Computed values

At the DFT-PBEsol level, TiV5W3Ag (P4/nmm) shows a bulk modulus of 201 GPa.

According to DFT-r2SCAN, Ti5Se4 (I4/m) has a bulk modulus of 60 GPa.

At the r2SCAN+rVV10 level, BaSrSi2N4 (Pbca) shows a bulk modulus of 146 GPa.

According to r2SCAN+rVV10, NaTl5Sr9O12 (P31m) has a bulk modulus of 48 GPa.

At the r2SCAN+rVV10 level, MnSn3O8 (P21/c) shows a bulk modulus of 214 GPa.

According to r2SCAN+rVV10, Ge2NbOF7 (P21) has a bulk modulus of 24 GPa.

According to r2SCAN+rVV10, ScCr6Te8 (P-3m1) has a bulk modulus of 61 GPa.

According to r2SCAN+rVV10, cubic cesium trichlorostannate has a bulk modulus of 27 GPa.

According to r2SCAN+rVV10, Ca2MgCdS4 (P4/mmm) has a bulk modulus of 71 GPa.

At the r2SCAN+rVV10 level, K2PbSnIBrCl4 (P-1) shows a bulk modulus of 18 GPa.

At the DFT-r2SCAN level, ZrTa2C3 (P-3m1) shows a bulk modulus of 302 GPa.

At the r2SCAN+rVV10 level, BiAlI4Br2 (P-1) shows a bulk modulus of 10 GPa.

At the r2SCAN+rVV10 level, AlTi4Ge2AsO16 (Pmma) shows a bulk modulus of 236 GPa.

At the DFT-r2SCAN level, TaPd2Cu (P4/mmm) shows a bulk modulus of 192 GPa.

At the DFT-r2SCAN level, Hf12Si13 (Pmmn) shows a bulk modulus of 157 GPa.

According to DFT-r2SCAN, PtCu8 (I4/mmm) has a bulk modulus of 176 GPa.